First-principles data

Mo3Pt5 in Pbam by vdW-DF-cx (remark: doubtful: it includes the strain energy of another functional's geometry) → energy relative to the P4/mmm structure 95.46 meV/atom
SnCoAu2 in F-43m by optB88-vdW+SOC (remark: doubtful: it includes the strain energy of another functional's geometry) → energy relative to the P4/mmm structure -11.64 meV/atom
CoCr in Pnma by DFT (LDA) (remark: doubtful: it includes the strain energy of another functional's geometry) → energy relative to the P4/mmm structure 40.42 meV/atom
PbTh in R-3m by DFT-PBEsol → energy relative to the P4/mmm structure 101.2 meV/atom
FeMoV6 in Cmmm by DFT (LDA) (remark: doubtful: it includes the strain energy of another functional's geometry) → energy relative to the P4/mmm structure -3.07 meV/atom
LiBi in P63/mmc by SevenNet-l3i5 (machine-learned potential) → energy relative to the P4/mmm structure 190.2 meV/atom
SnAu in Cmmm by PET-MAD-S 1.6 (machine-learned potential) → energy relative to the P4/mmm structure 0.00 meV/atom
LaYAl2 in Fm-3m by DFT-HSE06 (remark: doubtful: it includes the strain energy of another functional's geometry) → energy relative to the P4/mmm structure 9.08 meV/atom
AlCuPt2 in Cmmm by RPA@r2SCAN → energy relative to the P4/mmm structure 36.89 meV/atom
Ba2SnTiO6 in Fm-3m by DFT-PBEsol → energy relative to the P4/mmm structure -8.68 meV/atom
AlNi2Mg in Fm-3m by RPA@r2SCAN → energy relative to the P4/mmm structure 9.75 meV/atom
InZnY2 in Fm-3m by DFT (LDA) (remark: doubtful: it includes the strain energy of another functional's geometry) → energy relative to the P4/mmm structure 17.56 meV/atom